amorphous In-Zn oxide (In:Zn = 5:1), In atom (bonded to 4 O; to 5 O without the defect; 3.26 Å from the defect) at interstitial H (charge -1; as a hydroxyl; nearest metals In at 2.7 Å, In at 2.7 Å, In at 2.9 Å, In at 3.3 Å and In at 3.3 Å) by HSE06 on r2SCAN geometries (remark: such values missed their lab check, which had only other elements; a learned potential made the glass; metals trap two of the electrons, and in HSE06 such forms are almost never as stable as charge +1; includes a lasting rearrangement of the glass) → ¹¹⁵In nuclear quadrupole coupling constant (C_Q) -261 MHz
glassy In2O3, In atom (bonded to 6 O at 2.06 to 2.64 Å), sample 5, generated by quenching, no defect introduced by DFT-r2SCAN (remark: such values missed their lab check, which had only other elements; a learned potential made the glass) → ¹¹⁵In nuclear quadrupole coupling constant (C_Q) -349 MHz, EFG asymmetry parameter η 0.05
amorphous In-Ga mixed oxide with a molar In-to-Ga ratio of 1:2, In atom (bonded to 6 O; to 5 O without the defect; 3.14 Å from the defect) at an O vacancy (charge +2; the missing O was bonded to 2 In and 1 Ga; nearest metals In at 2.1 Å, Ga at 2.2 Å, In at 2.5 Å, In at 2.9 Å and In at 3.1 Å) by LAK on r2SCAN geometries (remark: such values missed their lab check, which had only other elements; a learned potential made the glass; includes a lasting rearrangement of the glass) → ¹¹⁵In nuclear quadrupole coupling constant (C_Q) 162 MHz
amorphous In-Ga mixed oxide with a molar In-to-Ga ratio of 1:5, In atom (bonded to 6 O; 3.01 Å from the defect) at interstitial H (charge -1; as a hydroxyl; nearest metals Ga at 2.4 Å, In at 2.6 Å, Ga at 2.7 Å, Ga at 2.9 Å and Ga at 2.9 Å) by HSE06 on r2SCAN geometries (remark: such values missed their lab check, which had only other elements; a learned potential made the glass; metals trap two of the electrons, and in HSE06 such forms are almost never as stable as charge +1; the sign means little, as η is near 1) → ¹¹⁵In nuclear quadrupole coupling constant (C_Q) 164 MHz
amorphous In-Ga mixed oxide with a molar In-to-Ga ratio of 3:1, In atom (bonded to 6 O at 2.10 to 2.56 Å), sample 5, generated by quenching, no defect introduced by HSE06 on r2SCAN geometries (remark: such values missed their lab check, which had only other elements; a learned potential made the glass) → ¹¹⁵In nuclear quadrupole coupling constant (C_Q) 329 MHz
amorphous mixed oxide of indium, gallium and zinc in the atomic proportions 4:1:1, In atom (bonded to 5 O at 2.08 to 2.30 Å), sample 6, generated by quenching, no defect introduced by HSE06 on r2SCAN geometries (remark: such values missed their lab check, which had only other elements; a learned potential made the glass) → ¹¹⁵In nuclear quadrupole coupling constant (C_Q) 224 MHz
amorphous In-Zn mixed oxide with a molar In-to-Zn ratio of 1:1, In atom (bonded to 5 O; to 6 O without the defect; 3.52 Å from the defect) at interstitial H (charge -1; as a hydroxyl; nearest metals Zn at 2.5 Å, In at 2.6 Å, In at 2.8 Å, Zn at 2.8 Å and In at 3.5 Å) by LAK on r2SCAN geometries (remark: such values missed their lab check, which had only other elements; a learned potential made the glass; it may ionize in a larger cell; metals trap two of the electrons, and in HSE06 such forms are almost never as stable as charge +1; includes a lasting rearrangement of the glass) → ¹¹⁵In nuclear quadrupole coupling constant (C_Q) -199 MHz
amorphous mixed oxide of indium, gallium and zinc in the atomic proportions 2:1:3, In atom (with a share of the trapped electrons; neighbours O at 2.20, 2.22, 2.23 and 2.48 Å; nearest metal Ga at 2.67 Å; 2.86 Å from the defect) at interstitial H (charge -1; as a hydroxyl; nearest metals In at 2.5 Å, In at 2.5 Å, Zn at 2.9 Å, In at 2.9 Å and Zn at 3.0 Å) by DFT-r2SCAN (remark: such values missed their lab check, which had only other elements; a learned potential made the glass; metals trap two of the electrons, and in HSE06 such forms are almost never as stable as charge +1; includes a lasting rearrangement of the glass) → ¹¹⁵In nuclear quadrupole coupling constant (C_Q) 275 MHz, EFG asymmetry parameter η 0.26
amorphous mixed oxide of indium, gallium and zinc in the atomic proportions 5:1:6, In atom (bonded to 5 O; 3.96 Å from the defect) at an O vacancy (charge 0; the missing O was bonded to 1 In, 1 Ga and 2 Zn; nearest metals Ga at 1.4 Å, Zn at 1.6 Å, Zn at 1.7 Å, In at 2.7 Å and Zn at 3.3 Å) by HSE06 on r2SCAN geometries (remark: such values missed their lab check, which had only other elements; a learned potential made the glass) → ¹¹⁵In nuclear quadrupole coupling constant (C_Q) -279 MHz
amorphous In-Ga-Zn oxide (In:Ga:Zn = 3:2:1), In atom (neighbours O at 2.10, 2.13, 2.14 and 2.34 Å; H at 1.77 Å; nearest metal Zn at 2.93 Å; 1.77 Å from the defect) at an O vacancy holding one H (charge -1; as H on metal; the missing O was bonded to 2 In, 1 Ga and 1 Zn; nearest metals Ga at 1.6 Å, In at 2.1 Å, In at 2.2 Å, Zn at 2.9 Å and Zn at 3.0 Å) by DFT-r2SCAN (remark: such values missed their lab check, which had only other elements; a learned potential made the glass; it may ionize in a larger cell; metals trap two of the electrons, and in HSE06 such forms are almost never as stable as charge +1; the sign means little, as η is near 1) → ¹¹⁵In nuclear quadrupole coupling constant (C_Q) 377 MHz, EFG asymmetry parameter η 0.99
amorphous mixed oxide of indium, gallium and zinc in the atomic proportions 2:3:1, In atom (bonded to 6 O; 3.66 Å from the defect) at an O vacancy holding one H (charge -1; as H on metal; the missing O was bonded to 2 In, 1 Ga and 1 Zn; nearest metals In at 1.7 Å, Zn at 2.2 Å, Ga at 2.3 Å, In at 3.1 Å and Ga at 3.4 Å) by LAK on r2SCAN geometries (remark: such values missed their lab check, which had only other elements; a learned potential made the glass; it may ionize in a larger cell; metals trap two of the electrons, and in HSE06 such forms are almost never as stable as charge +1; the sign means little, as η is near 1) → ¹¹⁵In nuclear quadrupole coupling constant (C_Q) -126 MHz
amorphous In-Ga mixed oxide with a molar In-to-Ga ratio of 1:1, In atom (bonded to 5 O at 2.02 to 2.27 Å), sample 6, generated by quenching, no defect introduced by DFT-r2SCAN (remark: such values missed their lab check, which had only other elements; a learned potential made the glass) → ¹¹⁵In nuclear quadrupole coupling constant (C_Q) 272 MHz, EFG asymmetry parameter η 0.60
amorphous In-Ga mixed oxide with a molar In-to-Ga ratio of 2:1, In atom (bonded to 5 O; to 6 O without the defect; 2.35 Å from the defect) at an O vacancy holding one H (charge -1; as H on metal; the missing O was bonded to 2 In and 1 Ga; nearest metals Ga at 1.9 Å, In at 2.1 Å, In at 2.3 Å, In at 3.2 Å and Ga at 3.3 Å) by DFT-r2SCAN (remark: such values missed their lab check, which had only other elements; a learned potential made the glass; metals trap two of the electrons, and in HSE06 such forms are almost never as stable as charge +1) → ¹¹⁵In nuclear quadrupole coupling constant (C_Q) 187 MHz, EFG asymmetry parameter η 0.88
amorphous mixed oxide of indium, gallium and zinc in the atomic proportions 3:1:1, In atom (with a share of the trapped electrons; neighbours O at 2.23, 2.25, 2.28, 2.28 and 2.39 Å; nearest metal Ga at 2.65 Å; 2.62 Å from the defect) at interstitial H (charge -1; as a hydroxyl; nearest metals Ga at 2.4 Å, In at 2.5 Å, In at 2.6 Å, Ga at 2.9 Å and In at 3.1 Å) by LAK on r2SCAN geometries (remark: such values missed their lab check, which had only other elements; a learned potential made the glass; it may ionize in a larger cell; metals trap two of the electrons, and in HSE06 such forms are almost never as stable as charge +1; includes a lasting rearrangement of the glass) → ¹¹⁵In nuclear quadrupole coupling constant (C_Q) -235 MHz, EFG asymmetry parameter η 0.47
amorphous In-Zn mixed oxide with a molar In-to-Zn ratio of 2:1, In atom (bonded to 6 O; 3.91 Å from the defect) at two interstitial H from a split H2 (charge 0; as one H on metal and a hydroxyl; the metals nearest to either H are Zn at 1.8 Å, In at 2.0 Å, Zn at 2.5 Å, In at 2.6 Å and In at 2.6 Å) by HSE06 on r2SCAN geometries (remark: such values missed their lab check, which had only other elements; a learned potential made the glass) → ¹¹⁵In nuclear quadrupole coupling constant (C_Q) 229 MHz
amorphous mixed oxide of indium, gallium and zinc in the atomic proportions 10:1:1, In atom (bonded to 5 O; 3.81 Å from the defect) at an O vacancy holding one H (charge -1; as H on metal; the missing O was bonded to 2 In and 1 Ga; nearest metals In at 1.6 Å, In at 2.1 Å, Ga at 2.4 Å, Zn at 3.6 Å and In at 3.9 Å) by HSE06 on r2SCAN geometries (remark: such values missed their lab check, which had only other elements; a learned potential made the glass; it may ionize in a larger cell; metals trap two of the electrons, and in HSE06 such forms are almost never as stable as charge +1) → ¹¹⁵In nuclear quadrupole coupling constant (C_Q) 248 MHz
amorphous mixed oxide of indium, gallium and zinc in the atomic proportions 1:4:1, In atom (with a share of the trapped electrons; neighbours O at 2.16, 2.16 and 2.17 Å; nearest metal Zn at 2.63 Å; 4.05 Å from the defect) at an O vacancy holding one H (charge -1; as H on metal; the missing O was bonded to 1 In, 1 Ga and 1 Zn; nearest metals Ga at 1.7 Å, In at 2.0 Å, Zn at 2.2 Å, Ga at 3.2 Å and Ga at 3.7 Å) by HSE06 on r2SCAN geometries (remark: such values missed their lab check, which had only other elements; a learned potential made the glass; metals trap two of the electrons, and in HSE06 such forms are almost never as stable as charge +1) → ¹¹⁵In nuclear quadrupole coupling constant (C_Q) -315 MHz, EFG asymmetry parameter η 0.65
amorphous mixed oxide of indium, gallium and zinc in the atomic proportions 3:1:2, In atom (bonded to 6 O; 2.81 Å from the defect) at interstitial H (charge -1; as a hydroxyl; nearest metals Ga at 2.3 Å, Zn at 2.5 Å, In at 2.6 Å, In at 2.8 Å and Zn at 2.8 Å) by DFT-r2SCAN (remark: such values missed their lab check, which had only other elements; a learned potential made the glass; it may ionize in a larger cell; metals trap two of the electrons, and in HSE06 such forms are almost never as stable as charge +1; the sign means little, as η is near 1) → ¹¹⁵In nuclear quadrupole coupling constant (C_Q) -362 MHz, EFG asymmetry parameter η 0.90
amorphous mixed oxide of indium, gallium and zinc in the atomic proportions 1:1:4, In atom (bonded to 5 O; to 6 O without the defect; 3.86 Å from the defect) at an O vacancy holding one H (charge -1; as H on metal; the missing O was bonded to 1 In and 2 Zn; nearest metals Zn at 1.6 Å, Zn at 1.8 Å, In at 1.8 Å, Zn at 2.8 Å and In at 2.9 Å) by DFT-r2SCAN (remark: such values missed their lab check, which had only other elements; a learned potential made the glass; metals trap two of the electrons, and in HSE06 such forms are almost never as stable as charge +1) → ¹¹⁵In nuclear quadrupole coupling constant (C_Q) 168 MHz, EFG asymmetry parameter η 0.58
amorphous In-Ga-Zn oxide (In:Ga:Zn = 1:1:2), In atom (bonded to 6 O; 2.44 Å from the defect) at an O vacancy (charge +2; the missing O was bonded to 4 In; nearest metals In at 2.3 Å, In at 2.4 Å, In at 2.4 Å, Zn at 2.8 Å and In at 3.3 Å) by LAK on r2SCAN geometries (remark: such values missed their lab check, which had only other elements; a learned potential made the glass; includes a lasting rearrangement of the glass; the sign means little, as η is near 1) → ¹¹⁵In nuclear quadrupole coupling constant (C_Q) -220 MHz
amorphous InGaZnO4 of low density (4.75 g/cm³), In atom (bonded to 4 O and 1 H; to 5 O without the defect; 2.26 Å from the defect) at an O vacancy holding one H (charge +1; as H on metal; the missing O was bonded to 2 In and 1 Ga; nearest metals Ga at 1.7 Å, In at 2.2 Å, In at 2.3 Å, Ga at 3.0 Å and Zn at 3.1 Å) by LAK on r2SCAN geometries (remark: such values missed their lab check, which had only other elements; a learned potential made the glass) → ¹¹⁵In nuclear quadrupole coupling constant (C_Q) 295 MHz
amorphous In-Zn mixed oxide with a molar In-to-Zn ratio of 1:2, In atom (bonded to 6 O; 3.34 Å from the defect) at an O vacancy with two H 4.1 and 4.2 Å away (charge 0; as two H on metals; the missing O was bonded to 4 In; the metals nearest to the vacant site are In at 2.3 Å, In at 2.6 Å, In at 2.6 Å, In at 2.8 Å and Zn at 3.0 Å) by HSE06 on r2SCAN geometries (remark: such values missed their lab check, which had only other elements; a learned potential made the glass; the sign means little, as η is near 1) → ¹¹⁵In nuclear quadrupole coupling constant (C_Q) 211 MHz